Simulation summary

tetragonal CaTl4Te3 (I4/mcm, tetragonal)
functional: r2SCAN+rVV10
shear modulus: 17 GPa
E-modulus: 44 GPa

Cu3Mn2TaO6 (C2/m)
functional: r2SCAN+U+rVV10
shear modulus: 36 GPa
E-modulus: 100 GPa

tetragonal Ta3NbO20As4 (P4, tetragonal)
functional: DFT (r2SCAN)
shear modulus: 63 GPa
E-modulus: 146 GPa

monoclinic AlSrSiN3 (Cc, monoclinic)
functional: r2SCAN+rVV10
shear modulus: 102 GPa
E-modulus: 256 GPa

Al
functional: DFT (r2SCAN)
shear modulus: 43 GPa
E-modulus: 113 GPa
observed: shear modulus = 27 GPa (99.5% pure), Young's modulus = 70 GPa (bulk)

orthorhombic CuNi2Y2LaSi5Se (Pmmn, orthorhombic)
functional: DFT (r2SCAN)
shear modulus: 59 GPa
E-modulus: 148 GPa

LaCuO3 (R-3c)
functional: r2SCAN+U
shear modulus: 70 GPa
E-modulus: 185 GPa

monoclinic NiLiO2 (C2/m, monoclinic)
functional: r2SCAN+U
shear modulus: 83 GPa
E-modulus: 207 GPa

orthorhombic TaKN2 (Pna21, orthorhombic)
functional: DFT (r2SCAN)
shear modulus: 32 GPa
E-modulus: 80 GPa

triclinic Cr5Li4F30 (P-1, triclinic)
functional: r2SCAN+U+rVV10
shear modulus: 20 GPa
E-modulus: 48 GPa

kappa-AlCo3C
functional: DFT (r2SCAN)
shear modulus: 122 GPa
E-modulus: 310 GPa

trigonal BaC3F (P-3m1, trigonal)
functional: DFT (r2SCAN)
shear modulus: 65 GPa
E-modulus: 165 GPa

tetragonal Ir5Ni2Co (P-4m2, tetragonal)
functional: DFT (r2SCAN)
shear modulus: 159 GPa
E-modulus: 405 GPa

rhombohedral Mn3Mg2O8 (R-3m, rhombohedral)
functional: DFT (r2SCAN)
shear modulus: 76 GPa
E-modulus: 185 GPa

Rb2SrB3CN2 (C2)
functional: r2SCAN+rVV10
shear modulus: 22 GPa
E-modulus: 55 GPa

rhombohedral ZnBi2Cl4 (R-3c, rhombohedral)
functional: r2SCAN+rVV10
shear modulus: 7 GPa
E-modulus: 18 GPa